DFT results

- gaseous VMe2, name: dimethylvanadium: ωB97M-V//ωB97X-D3(BJ) proportion of V 3d character in the vertically ionised molecular orbital 70 %, proportion of V 4s character in the vertically ionised molecular orbital 22 %, proportion of C 2p character in the vertically ionised molecular orbital 5 %, r_rms (ionized orbital, vertical ionization) 1.3 Å
- gaseous VCl3(NHMe), name: trichloro(methylamido)vanadium: ωB97M-V//ωB97X-D3(BJ) proportion of V 3d character in the vertically ionised molecular orbital 75 %, proportion of Cl 3p character in the vertically ionised molecular orbital 19 %, r_rms (ionized orbital, vertical ionization) 1.3 Å